Calculated properties

compound  space group  system  functional  atomic volume [Å³ per atom]
InGaP2  Pmn21  -  GFN1-xTB (tight binding)  24.0
C4HfMoTa2  R3m  ε_[1-100] = -3%, uniaxial  MACE-MPA-0 (machine-learned potential)  11.1